First-principles data

Nb2WMoC4 (Cm) by PBEsol => mean atomic volume 10.8 Å3/atom
ScZn3AlO6 (R3m) by DD-r2SCANH => theoretical minimum direct band gap 5.079 eV
CuMnAs (P4/nmm), -2% biaxial strain in the (001) plane by HSE12 (remark: not the ground state; doubtful: it relaxed to a cell whose proportions differ from the given one's by over 8%) => theoretical bandgap energy 0.00 eV
Ge2 S5 Y2 (P-3m1, no. 164) by LDA => second-order elastic constant C13 26.40 GPa, second-order elastic constant C33 67.22 GPa, second-order elastic constant C44 15.45 GPa, Voigt-Reuss-Hill Poisson ratio ν_VRH 0.279
Ca1 Ga2 Zn1 (Cmcm, no. 63) by WC => D(E) averaged from about 0.2 eV below to about 0.2 eV above EF 0.365 states/eV per atom
fluorite-type PtIn2, sheared by +4.5% between the [110] and [001] axes by PBEsol => D(E) averaged from about 0.2 eV below to about 0.2 eV above EF 0.380 states/eV per atom, Fermi velocity averaged over the Fermi surface 11.23 10⁵ m/s, total energy per atom referenced to zero strain 3.996 meV per atom, shear stress 1.398 GPa
Ta3 Ti1 (Cmcm, no. 63) by PBEsol+DMFT => theoretical bandgap energy 0.00 eV
Mo1 N3 Ti2 Zr6 (C2/m, no. 12), uniaxial strain ∥ [010]: -3%, transverse dimensions constant by r2SCAN+rVV10 => D(E) averaged from about 0.4 eV below to about 0.4 eV above EF 0.667 states/eV per atom, total energy per atom referenced to zero strain 9.907 meV per atom, uniaxial normal stress (compression negative) -6.385 GPa
Co3 Fe2 Si1 (P-3m1, no. 164) by vdW-DF-cx (remark: doubtful: it includes the strain energy of another functional's geometry) => formation energy per atom -0.25 eV/atom
RbCsS (P4/nmm) by SevenNet-0+D3(BJ) (machine-learned potential) => second-order elastic constant C44 3.75 GPa, Voigt-Reuss-Hill Poisson ratio ν_VRH 0.344, longitudinal sound speed in the polycrystalline material 2.533 km s⁻¹, polycrystalline transverse sound velocity 1.235 km s⁻¹, θD^el 121.8 K
sinoite (Si2N2O), (100)-plane biaxial strain: -0.8% by PBEsol => total energy per atom referenced to zero strain 1.300 meV per atom, ⟨σ∥⟩ (tension positive) -2.175 GPa
Mn1 Ni5 (Cmmm, no. 65), constrained to the TaNi5 lattice by AM05 => D(E) averaged from about 0.2 eV below to about 0.2 eV above EF 1.238 states/eV per atom, spin polarization ratio near the Fermi energy -45.24 %, highest spin magnetic moment among all atomic sites 3.307 μ_B